Simulation summary

Formula; Space group; Case; experiment; Theory; Remark; Result
trigonal GaYSb₂; P3m1; -; -; PBE; -; volume per atom 36.2 A^3/atom
orthorhombic ordered SrHf₀.₅Zr₀.₅O₃; Amm2; -; -; WC; -; volume per atom 14.0 A^3/atom
orthorhombic ordered Hf₀.₅Ti₀.₅VO₄; C222; keeping the HfTiZr₂O₈ lattice; -; PBEsol; -; "mean nearest-neighbour distance 2.010 angstrom; mean bond length between the V site and its 6 nearest neighbours 2.014 angstrom"
trigonal PdNi₂; P3̄m1; -; -; PBEsol; -; "Fermi velocity averaged over the Fermi surface 2.569 10⁵ m/s; spin polarization near the Fermi level -76.54 %; shear modulus (VRH average) 88.71 GPa; E_Hill 233.6 GPa; c11 348.5 GPa; c12 155.6 GPa"
cubic ordered Sc₀.₇₅In₀.₂₅N; P4̄3m; -; -; PBE; without LO-TO splitting; ω_max(Γ) 603 cm⁻¹
trigonal Ga₂AlP₃; P3m1; ε_[11̄00] = +2.4%, uniaxial; -; GFN1-xTB (tight binding); -; "strain energy 3.940 meV/atom; axial stress under uniaxial loading (tensile positive) 2.401 GPa"
trigonal Nb₂CP; P3m1; -; -; PBE; -; "ρλ figure of merit for basal-plane transport 18.00 10⁻¹⁶ Ω m²; ρλ along the c-axis 7.613 10⁻¹⁶ Ω m²"
tetragonal Co₆FeNi₇; P4/mmm; -; -; PET-OMat-S (machine-learned potential); without LO-TO splitting; ω_max(Γ) 242 cm⁻¹
wurtzite magnesium monoxide; P6₃mc; -; MgO (rock salt, Fm-3m): band gap = 7.7 eV; PBE; -; calculated electronic band gap 3.50 eV
rhombohedral germanium(II) sulfide; R3m; -; GeS (Pnma): band gap = 1.77 eV (298 K); PW91; -; calculated electronic band gap 0.49 eV
rocksalt germanium carbide; Fm3̄m; -; -; PET-MAD-S 1.6 (machine-learned potential); -; volume per atom 10.2 A^3/atom
δ-tantalum(III) nitride; -; -; -; rev-vdW-DF2; -; Fermi velocity averaged over the Fermi surface 10.11 10⁵ m/s